NbZrCN (P4/mmm)
functional: PET-OMat-S (machine-learned potential)
ΔHf: -1.13 eV/atom

Al₄GaPAs₄ (R3m)
functional: PBEsol
ΔHf: -0.43 eV/atom